Simulation summary

Fe3CuAl4 [No. 123]
functional: r2SCAN
colour parameter L*: 77
a* (CIELAB colour): 0.00
b* value: 6
CIELAB chroma C*: 6